Calculations on an O atom (bonded to 2 In and 2 Zn at 1.98 to 2.24 Å) in underdense amorphous InGaZnO₄ of density 5.24 g/cm³ (pristine, quenched model 7) with LAK on r2SCAN geometries (remark: such values missed their lab check; a learned potential made the glass) yield a C_Q (e²qQ/h) of ¹⁷O of 1.70 MHz.